Simulation summary

Q: What does r2SCAN+rVV10 give for AlCl3 adsorbed on bare α-Al2O3(0001) (coverage 0.73 per nm², intact) (remark: not checked against measurements; counts from the monomer, though the vapour can be largely dimers)?
A: The adsorption energy (negative if bound) is -5.70 eV.

Task: estimate the B3LYP-D4/C-PCM result for the first transition state in the aqueous cleavage of the Si-O bond of SiF3-OSi(OH)3 (a cluster model of SiO2) by HF with HCl (3 further explicit waters, etchant at 1 mol/L, its parts already together, associative path; at this point: Si-F forms and H transfer).
Answer: Si–O_LG distance (LG: leaving group) 1.598 Å, imaginary-mode frequency νi (magnitude) 191 1/cm, interatomic distance r(Si-F) for the developing bond 2.252 Å and angle between the forming bond and the leaving-group bond 83 °

Q: What does DFT-HSE06 give for oxygen vacancy in amorphous In–Zn–O (In:Zn = 2:1) (site average) (remark: a learned potential made the glass; not checked against measurements; the RPA puts such levels lower in energy; leaves out sites that trap nothing, so probably too deep for the whole film; some of its traps are shallow in r2SCAN, and may ionise in a larger cell)?
A: The transition level ε(+2/0) measured down from the CBM is -0.53 eV, the (+2/0) charge transition level below the conduction band minimum, after any downhill hop in each charge state is -0.63 eV and the +2/0 thermodynamic charge-state transition level below the conduction band minimum, one site for both charges is -0.35 eV.

Task: estimate the DFT-r2SCAN result for a Zn atom (bonded to 4 O; 2.45 Å from the defect) at interstitial H (charge +1; as a hydroxyl; nearest metals Zn at 2.3 Å, In at 2.3 Å, Zn at 2.4 Å, Ga at 2.7 Å and Zn at 3.0 Å) in a-InGaZnO (In:Ga:Zn = 2:1:3) (remark: not checked against measurements; a learned potential made the glass; without the cell's charged background, about 0.2 eV higher per unit of positive charge; with the core hole its sign may differ).
Answer: Zn 1s XPS binding energy shift (initial-state approximation) referenced to the mean of all Zn sites in the defect-free film 0.14 eV and Zn 1s BE shift (initial state only, same atom, defective minus pristine) 0.36 eV